First-principles data

We ran r2SCAN+U+rVV10 on VO(H2PO2)2·H2O [C2/c, No. 15] and found that its local magnetic moment on V is 0.73 Bohr magnetons.
We ran r2SCAN+U+rVV10 on RbLiMnBr4 [P21/m, No. 11] and found that its shortest Mn–Br distance is 2.49 angstrom, its shortest Li–Br distance is 2.50 angstrom and its shortest Rb–Br distance is 3.36 angstrom.
We ran r2SCAN+U+rVV10 on Cs2NiGeBr6 [Fm-3m] and found that its E_above_hull is 40 meV/atom and its density is 4.77 g/cm^3.
We ran r2SCAN+rVV10 on NH4B6PO10(OH)4·H2O [P-1] and found that its computed bandgap energy is 6.48 eV.
When PdPtAgIn [F-43m, No. 216] is calculated with DFT-r2SCAN, the formation energy per atom is -0.38 eV atom⁻¹.
When Ra2SrPoO6 [R-3, No. 148] is calculated with DFT-r2SCAN, the ΔE(VB1–VB2) is 0.00 eV.
When LaMg4Co [Pmma, No. 51] is calculated with DFT-r2SCAN, the number of 5d electrons per lanthanum atom in filled states is 2.9, the barycentre of the filled part of the La 5d band referenced to the Fermi energy is -1.68 eV, the number of 4f electrons per lanthanum atom in filled states is 0.3, the barycentre of the filled part of the La 4f band referenced to the Fermi energy is -1.40 eV, the number of 3d electrons per cobalt atom in filled states is 8.2 and the barycentre of the filled part of the Co 3d band referenced to the Fermi energy is -1.50 eV.
We ran DFT-r2SCAN on NaYbP2S6 [P-1, No. 2] and found that its d(log moment)/d(log volume) is 0.14 and its modulus of hydrostatic compression is 26.0 GPa.
When CaMnAmTiO6 [Pc, No. 7] is calculated with r2SCAN+U, the main component Vzz of the EFG tensor at Ca is 2.53 ×10²¹ V/m², the η of the EFG at Ca is 0.89, the absolute value of eQV_zz/h at the calcium nucleus is 2.49 MHz, the highest nuclear quadrupole resonance frequency of calcium is 0.488 MHz, the main component Vzz of the EFG tensor at Mn is 5.13 ×10²¹ V/m² and the η of the EFG at Mn is 0.73.
We ran DFT-r2SCAN on V6SnP [Pm-3] and found that its first-neighbor distance r(V–V) is 2.24 angstrom, its shortest V–P distance is 2.64 angstrom and its shortest V–Sn distance is 2.70 angstrom.
When LaPdBeN [P4/nmm, No. 129] is calculated with DFT-r2SCAN, the Im ε_inter at ħω = 3 eV is 11 and the Im ε_inter at ħω = 5 eV is 6.4.
When TbCd3 [P63/mmc, No. 194] is calculated with DFT-r2SCAN, the R at λ = 450 nm is 55 %, the R at λ = 550 nm is 60 %, the R at λ = 633 nm is 63 % and the R at λ = 650 nm is 64 %.
When Sc3Ni2Ga [P4/mmm, No. 123] is calculated with DFT-r2SCAN, the shear modulus μ is 47.0 GPa, the Young's modulus E is 123 GPa, the Poisson coefficient is 0.30, the density is 5.36 g/cm^3, the modulus of hydrostatic compression is 104 GPa and the universal anisotropy index A^U is 0.46.
We ran DFT-r2SCAN on Bi2Ga2Al2O9 [Pbam] and found that its formation energy per atom is -2.25 eV atom⁻¹.
We ran DFT-r2SCAN on SrMnSbF [P4/nmm] and found that its shear modulus μ is 28.8 GPa, its Young's modulus E is 72.4 GPa, its Poisson coefficient is 0.26, its density is 5.32 g/cm^3, its modulus of hydrostatic compression is 49.3 GPa and its universal anisotropy index A^U is 0.45.
We ran DFT-r2SCAN on Ba2EuNbO6 [C2/c, No. 15] and found that its local magnetic moment on Eu is 5.92 Bohr magnetons.
We ran DFT-r2SCAN on Rb2NiCo2S4 [Fmmm, No. 69] and found that its average Bader volume of Rb is 26.9 Å^3, its average Bader volume of Ni is 13.6 Å^3, its average Bader volume of Co is 13.7 Å^3 and its average Bader volume of S is 26.3 Å^3.
When Zr9C4O2 [P-3c1, No. 165] is calculated with DFT-r2SCAN, the resistivity–mean free path product along the worst axis is 22.9 ×10⁻¹⁶ Ω m² and the spin polarization of the current is -9 %.
We ran DFT-r2SCAN on Cm2(CN2)NCl [Cmmm, No. 65] and found that its electron effective mass along c is 0.91 mₑ, its me* along a is 1.1 mₑ and its electron effective mass along b is 1.7 mₑ.
When BaCuSn2 [Cmmm, No. 65] is calculated with DFT-r2SCAN, the color coordinate L* is 74, the redness (a*) is 2, the b* (CIELAB color) is 0.00 and the CIELAB chroma C* is 2.
When NiTe [R3m, No. 160] is calculated with DFT-r2SCAN, the formation energy per atom is -0.19 eV atom⁻¹. Experiment gives NiTe (NiAs type, P63/mmc) a formation enthalpy of -37.6 kJ/mol (298 K).
We ran r2SCAN shifted to the HSE06 gap on paraelectric KH2AsO4 and found that its index of refraction at 589 nm for light polarized perpendicular to the c-axis is 1.61 and its refractive index at 589 nm for light polarized along c is 1.56. Experimentally, KH2AsO4 (I-42d) has a refractive index of 1.5674 (tetragonal, at 589 nm, in the basal plane) and a refractive index of 1.52 (at 600 nm, along c, 298 K).
We ran DFT-r2SCAN on Hf7Ni3 [P63mc, No. 186] and found that its partial DOS of Hf 5d states at EF per eV and Hf atom is 0.95 and its partial DOS of Ni 3d states at EF per eV and Ni atom is 0.36.
When CaPt3Ga6 [P21/m] is calculated with DFT-r2SCAN, the partial DOS of Ca 3d states at EF per eV and Ca atom is 0.41, the partial DOS of Pt 5d states at EF per eV and Pt atom is 0.25, the partial DOS of Ga 4s states at EF per eV and Ga atom is 0.049 and the partial DOS of Ga 4p states at EF per eV and Ga atom is 0.37.
We ran r2SCAN+rVV10 on K2InPuCl8 [P2/m] and found that its E_above_hull is 83 meV/atom, its E_coh is 3.60 eV atom⁻¹, its density is 3.29 g/cm^3 and its formation energy with SOC is -2.033 eV atom⁻¹.
We ran r2SCAN+rVV10 shifted to the HSE06 gap on Sr11InSb9 [Iba2, No. 45] and found that its computed offset of the absorption onset above the band gap is 0.16 eV, its direct absorption onset at α = 10 μm⁻¹ is 1.75 eV, its direct optical absorption coefficient α at λ = 589 nm is 23 per μm and its photovoltaic efficiency limit of a 0.5 μm film from direct optical transitions is 27.4 %.
When Y2Cu3Zn4Al [P-4m2, No. 115] is calculated with DFT-r2SCAN, the DOS(EF) is 0.50 per eV per atom.
We ran DFT-r2SCAN on LaY2Ir [Pnma, No. 62] and found that its computed bandgap energy is 0.00 eV.
We ran DFT-r2SCAN on Sr2Pt4In3Bi [P-4m2, No. 115] and found that its number of 5d electrons per platinum atom in filled states is 9.2, its barycentre of the filled part of the Pt 5d band referenced to the Fermi energy is -3.06 eV, its number of 5s electrons per indium atom in filled states is 1.4, its barycentre of the filled part of the In 5s band referenced to the Fermi energy is -5.85 eV, its number of 5p electrons per indium atom in filled states is 2.2 and its barycentre of the filled part of the In 5p band referenced to the Fermi energy is -3.03 eV.
We ran DFT-r2SCAN on Ti2Pd9Zn [P4/mmm] and found that its volume is 14.7 Å³ per atom.
We ran DFT-r2SCAN on IrPtZnAl [P4mm, No. 99] and found that its density of states at the Fermi energy including spin-orbit interaction is 0.20 per eV per atom and its cohesive energy with SOC is 4.89 eV atom⁻¹.
When V2CrCo3Ga2 [Pn-3m, No. 224] is calculated with DFT-r2SCAN, the η of the EFG at Co is 0.00, the absolute value of eQV_zz/h at the cobalt nucleus is 14.7 MHz, the highest nuclear quadrupole resonance frequency of cobalt is 3.15 MHz, the main component Vzz of the EFG tensor at Ga is -2.56 ×10²¹ V/m², the η of the EFG at Ga is 0.00 and the absolute value of eQV_zz/h at the gallium nucleus is 10.6 MHz.